DFT results

r2SCAN predicts that Cu₃S₂Se₂Ta (#31) has a magnetic moment of 0.00 μB/atom.
HSE06 predicts that O₅PbSr₄ (#87) has a magnetic moment of 0.00 μB/atom.
PBEsol gives F₄₈In₈LaSc₇ (#148) a magnetic moment of 0.00 μB/atom.
r2SCAN gives SiTe₂₉Zn₃₀ (#1) (remark: the magnetic order is undecided) a magnetic moment of 0.02 μB/atom.
r2SCAN+rVV10 predicts that Al₂Te₅ (#12) has a magnetic moment of 0.00 μB/atom.
r2SCAN+U gives NbNiO₆Sr₂ (#87) (remark: the magnetic order is undecided) a magnetic moment of 0.10 μB/atom.
r2SCAN+rVV10 gives LiInP2Se6 (P-31c) a magnetic moment of 0.00 μB/atom.
r2SCAN+rVV10 predicts that Hf2S (P63/mmc) has a magnetic moment of 0.00 μB/atom.
r2SCAN+rVV10 gives CaLi₂O₄Si (#121) a magnetic moment of 0.00 μB/atom.
r2SCAN gives NbRe₄Ta₄W (#139) a magnetic moment of 0.00 μB/atom.
r2SCAN+rVV10 predicts that Ba₃Ge₂O₄ (#166) has a magnetic moment of 0.00 μB/atom.
r2SCAN gives C₄RbSe₈Ta₈ (#156) a magnetic moment of 0.00 μB/atom.
r2SCAN+U+rVV10 predicts that As₂NiO₄ (#135) has a magnetic moment of 0.00 μB/atom.
r2SCAN+rVV10 predicts that As₇Hg₇MoP₆ (#146) (remark: the magnetic order is undecided) has a magnetic moment of 0.14 μB/atom.
r2SCAN+rVV10 predicts that ordered In₀.₅Ga₀.₅N (#122) has a magnetic moment of 0.00 μB/atom.
r2SCAN predicts that CdAsP (I212121) has a magnetic moment of 0.00 μB/atom.
r2SCAN gives Co3ZnN (Pm-3m) a magnetic moment of 0.71 μB/atom.
r2SCAN predicts that InF3 (R-3c) has a magnetic moment of 0.00 μB/atom.
r2SCAN gives CrB2O6 (P-1) a magnetic moment of 0.00 μB/atom.
r2SCAN gives Ce₂O₄₂Ta₅Tc₂Y₁₅ (#1) (remark: the magnetic order is undecided) a magnetic moment of 0.12 μB/atom.
r2SCAN+rVV10 gives Hf₃Rb₂Te₇ (#176) a magnetic moment of 0.00 μB/atom.
r2SCAN predicts that AlPt₃ (#140) has a magnetic moment of 0.00 μB/atom.
vdW-DF3-opt2 predicts that Ba₂H₂O₂Pb₄S₅ (#5) has a magnetic moment of 0.00 μB/atom.
In the lab, Co2FeSi (Fm-3m) shows a saturation moment per atom of 1.48 μB (full Heusler). r2SCAN gives Co2FeSi (Fm-3m) a magnetic moment of 1.50 μB/atom.